1. amorphous Ta2O5 surface with an OH density of 4.7 nm⁻², reaction O-H* + Mo(NtBu)2(NMe2)2 → O-Mo(NtBu)(NHtBu)(NMe2)2* (Mo(NtBu)2(NMe2)2 = bis(tert-butylimido)bis(dimethylamido)molybdenum), surface cell area 1.27 nm²: r²SCAN+rVV10 (remark: one patch of a glass that a learned potential made; the slab has a lower form) d(H–N) of the new bond in the product 1.02 Å, d(Mo–O) of the new bond in the product 2.18 Å
2. bare TiN(100) slab, reaction HBpin → C6H12BO2* + H* (by C-H scission, with the H going to the surface's N; HBpin = pinacolborane), surface cell area 1.16 nm²: r²SCAN+rVV10 d(H–N) of the new bond in the product 1.04 Å
3. otherwise bare AlN(10-10), reaction NH2* → NH* + H* (decomposition of an adsorbed fragment; the group's H moves to a surface N atom that is three or more bonds from its site, and its N atom bonds to a surface Al atom that is two bonds from its site) at two bonded surface atoms (Al-NH2 and N-H), 1.23 nm² supercell: r²SCAN+rVV10 d(H-N) of the new bond, product 1.02 Å, d(N-Al) of the new bond, product 1.88 Å
4. amorphous Si2N2O functionalized with NH2 at 1.7/nm², OH at 3.4/nm² and NH at 3.4/nm², reaction GeH4 → GeH3* + H* (with the H going to the surface's N or O, opening one of the surface's Si-N bonds), surface cell area 1.18 nm²: r²SCAN+rVV10 (remark: its edge-sharing tetrahedra may be unusually reactive; one patch of a glass that a learned potential made; the slab has a lower form) d(H–N) of the new bond in the product 1.01 Å, d(Ge–Si) of the new bond in the product 2.38 Å
5. amorphous Si3N4 with 4.3 NH2 and 4.3 NH per nm², carrying the product of Mo(C6H6)2 → Mo(C6H6)* + C6H6, reaction Mo(C6H6)* + H2 → MoH(C6H6)* + H* (with that H on an atom that held the fragment, with further changes of bonds), 1.16 nm² cell: r²SCAN+rVV10 (remark: its edge-sharing tetrahedra may be unusually reactive; one patch of a glass that a learned potential made; other bonds change too; the precursor's own reaction is doubtful; the slab has a lower form) d(H–N) of the new bond in the product 1.03 Å, d(Mo–H) of the new bond in the product 1.73 Å
6. clean GaN(000-1)-2×2 with Ga adatoms, reaction H2(g) → H* + H* (dissociative adsorption; H goes to the N rest atom and H to the Ga adatom) at an adatom and the nearest rest atom (bare Ga and bare N), 1.05 nm² cell: r²SCAN+rVV10 d(H-N) of the new bond, product 1.02 Å, d(H-Ga) of the new bond, product 1.53 Å
7. aminated m-HfO2(001) with 3.8 bridging NH2/nm² and 3.8 bridging OH/nm², reaction aniline → NHPh* + H* (by N-H scission), surface cell area 1.06 nm²: r²SCAN+rVV10 (remark: the slab has a lower form) d(H–N) of the new bond in the product 1.02 Å, d(N–Hf) of the new bond in the product 2.19 Å